Computed values

Crystal	System	Method	Remark	Result
TiN(111), with a full layer of NH in the places of the next N	reaction N-H* + TiCl4 → N-TiCl3* + HCl (first ligand exchange), in-plane supercell area 0.93 nm²	RPBE//r2SCAN+rVV10	not checked against measurements	adsorption energy before reaction (negative if bound) -0.28 eV; reaction energy (from the separated reactants to the separated products) 0.56 eV; reaction energy (from the separated reactants to the separated products, at the best site found) 0.37 eV; reaction energy (from the separated reactants to the adsorbed products, before desorption) 0.52 eV; desorption energy of the gaseous product 0.04 eV
a-In–Ga–Zn–O with cation ratio In:Ga:Zn = 1:1:4	O atom (bonded to 1 In and 3 Zn; 3.63 Å from the defect) at an O vacancy holding one H (charge +1; as H on metal; the missing O was bonded to 1 Ga and 3 Zn; nearest metals Ga at 1.7 Å, Zn at 1.9 Å, Zn at 2.5 Å, Zn at 2.6 Å and Zn at 3.2 Å)	r²SCAN	such values missed their lab check; a learned potential made the glass; includes a lasting rearrangement of the glass	quadrupole coupling C_Q of ¹⁷O -2.39 MHz; field-gradient asymmetry η 0.55
the aqueous cleavage of the Si-H bond of Si(SiH3)(SnH3)(OH)-H (a cluster model of SiGeSn) by water	3 further explicit waters, in pure water, an alternative to the lowest path found, associative path	ωB97M-V/SMD//B3LYP-D4	this method missed its lab check; a structure keeps a stray imaginary mode	Gibbs energy barrier at 25 °C (largest rise from the reactants or any minimum reached first) 113.6 kJ/mol
(Na, Sc)-codoped ZnO in the rocksalt structure (4.17% and 4.17% of cation sites, respectively)	unstressed, disorder represented by a single Zn₄₄Na₂Sc₂O₄₈ quasirandom cell	HSE06 on r2SCAN+rVV10 geometries	this method missed its lab check	calculated band gap (counting any defect levels) 2.93 eV
homogeneous gas-phase silylation step GeCl₄ + SiH₂Cl₂ → GeCl₃SiHCl₂ + HCl	-	transition-state theory with Eckart tunneling on r2SCAN-D4//ωB97X-D3(BJ)	not checked against measurements	log10 of the rate constant in cm³ molecule⁻¹ s⁻¹ (100 °C, high-pressure limit) -45.3; log10 of the rate constant in cm³ molecule⁻¹ s⁻¹ (200 °C, high-pressure limit) -38.7; log10 of the rate constant in cm³ molecule⁻¹ s⁻¹ (300 °C, high-pressure limit) -34.4; log10 of the rate constant in cm³ molecule⁻¹ s⁻¹ (400 °C, high-pressure limit) -31.3
wz-AlN:Mg,Zr with 8.33% Mg and 8.33% Zr as percentages of all cation sites	unstressed, disorder represented by a single Al₄₀Mg₄Zr₄N₄₈ quasirandom cell	r2SCAN+rVV10	-	mean Born effective charge of Al (perpendicular to c) 2.57 e; mean Born effective charge of Al (along c) 2.73 e; mean Born effective charge of Mg (perpendicular to c) 1.83 e; mean Born effective charge of Mg (along c) 2.07 e; mean Born effective charge of Zr (perpendicular to c) 3.81 e; mean Born effective charge of Zr (along c) 4.20 e
a-InZnO (In:Zn = 1:3)	O atom (bonded to 1 In and 3 Zn; 2.87 Å from the defect) at an O vacancy (charge +2; the missing O was bonded to 4 In; nearest metals In at 2.2 Å, In at 2.5 Å, In at 2.6 Å, In at 2.6 Å and Zn at 2.9 Å)	HSE06 on r2SCAN geometries	such values missed their lab check; a learned potential made the glass	quadrupole coupling C_Q of ¹⁷O -2.30 MHz
O on N's site beside a vacancy of N in free-standing monolayer h-BN	-	HSE	such sites, shapes and spins missed their lab check	net spin moment (charge 0) 0.0 μB; distance from the O atom to its nearest neighbour, B (charge 0) 1.36 Å; Bader charge of the O atom (charge 0) -1.63 e; net spin moment (charge -1) 1 μB; distance from the O atom to its nearest neighbour, B (charge -1) 1.37 Å; Bader charge of the O atom (charge -1) -1.63 e